DFT results

According to ωB97X-D3(BJ), the gas-phase ligand exchange Sc(Me-amd)Cp2 + SiH3N(CH3)2 → Sc(N(CH3)2)Cp2 + SiH3N(C(CH3)(NCH3))(CH3) (Me-amd: N,N'-dimethylacetamidinate) has a Sc-N distance (reacting bond in the first reactant) of 2.18 Å, a Sc-N Mayer bond order (reacting bond in the first reactant) of 1.16, a Hirshfeld charge on the Sc in the first reactant of 0.42 e, a Si-N distance (reacting bond in the second reactant) of 1.72 Å, a Si-N Mayer bond order (reacting bond in the second reactant) of 1.11 and a Hirshfeld charge on the Si in the second reactant of 0.34 e.